When an isolated sheet of HfSSe [C2/m] (thickness of 5 layers) is calculated with r2SCAN+D3(BJ), the conduction-band effective mass is 0.39 m0.
When LiCuAl2Se4 [I-42m] is calculated with PBEsol+D3, the conduction-band effective mass is 0.18 m0.
When ordered Cu₂HgSn₀.₅Ge₀.₅S₄ [Amm2] is calculated with TASK, the conduction-band effective mass is 0.12 m0.
When ordered Ga₀.₆Al₀.₄P₀.₈Sb₀.₂ [Imm2] is calculated with r2SCAN, the conduction-band effective mass is 0.23 m0.
When an isolated sheet of cupric sulfate (CuSO₄) [P2₁/m] (number of layers: 1) is calculated with r2SCAN+D4 (remark: not the ground state; doubtful), the conduction-band effective mass is 4.27 m0.
When BaGe3TeSe3 [Cm] is calculated with PBEsol, the conduction-band effective mass is 0.28 m0.
We ran r2SCAN+rVV10 on MoW3O8F8 [Imm2] (remark: doubtful) and found that its conduction-band effective mass is 0.82 m0.
When HfZrN2O [I4mm] is calculated with TM (remark: doubtful), the conduction-band effective mass is 0.34 m0.
When HfZrSiGeO8 [I-4m2] is calculated with WC, the conduction-band effective mass is 1.92 m0.
We ran PBEsol on ordered Ag₂HgSi₀.₅Ge₀.₅S₄ [Pm] and found that its conduction-band effective mass is 0.10 m0.
When Pb3STeSe [C2/m] is calculated with HISS (remark: doubtful), the conduction-band effective mass is 0.16 m0.
When Hf2PtNiSi2 [R3m] is calculated with HSE12s, the conduction-band effective mass is 0.92 m0.
When a sheet of SbAt3 [R-3] (3 layers) is calculated with v2-sregTM, the conduction-band effective mass is 0.24 m0.
We ran vdW-DF on La₃NOS₂ [C2/m] and found that its conduction-band effective mass is 1.08 m0.
When AlBiTaNbO8 [P2] is calculated with PBEsol, the conduction-band effective mass is 1.46 m0.
We ran r2SCAN+D3(BJ) on MgRbSbBr₆ [P312] and found that its conduction-band effective mass is 1.08 m0.
We ran HSE06+D3 on an isolated sheet of boron monoselenide (BSe) [R3m] (thickness of 2 layers) and found that its conduction-band effective mass is 0.29 m0.
We ran rev-vdW-DF2 on NaCN₄H₃O [Pmma] and found that its conduction-band effective mass is 2.33 m0.
We ran PBEsol on Mg2HgZnS4 [I-42m] and found that its conduction-band effective mass is 0.19 m0.
When Ca2Li8As3P [Pm] is calculated with r2SCAN (remark: doubtful), the conduction-band effective mass is 0.42 m0.
We ran r2SCAN on Tl₂PdCl₆ [Fm3̄m] and found that its conduction-band effective mass is 0.64 m0.
When ordered In₀.₂₅Al₀.₇₅As₀.₇₅Sb₀.₂₅ [R3m] is calculated with r2SCAN, the conduction-band effective mass is 0.10 m0.
When PbGe₄SeSTe₃ [Cm] is calculated with PBEsol (remark: doubtful), the conduction-band effective mass is 0.21 m0.
When ordered PbSe₀.₈Te₀.₂ [I4/mmm] is calculated with BEEF-vdW, the conduction-band effective mass is 0.15 m0.
When Al₃ScTe₆ [R3] is calculated with r2SCAN, the conduction-band effective mass is 0.39 m0.
When Sn₂GeSSe₅ [Cm] is calculated with r2SCAN+D3(BJ) (remark: doubtful), the conduction-band effective mass is 0.35 m0.
We ran PBEsol on Cs2KInBr4 [I4/mmm] and found that its conduction-band effective mass is 0.53 m0.
When Zn3CdSSe2Te [Ima2] is calculated with vdW-DF3-opt1, the conduction-band effective mass is 0.07 m0.
We ran PBEsol on Ac₂S₂Te [P3̄m1] (remark: doubtful) and found that its conduction-band effective mass is 0.56 m0.
When AlLaGeO₅ [C2/c] is calculated with OFR2, the conduction-band effective mass is 0.41 m0.
When ordered Mg₀.₂₅Hg₀.₂₅Zn₀.₅Te [P3m1] is calculated with PBEsol, the conduction-band effective mass is 0.06 m0.
When cadmium diiodide (CdI₂) [R3̄m] is calculated with HISS, the conduction-band effective mass is 0.57 m0.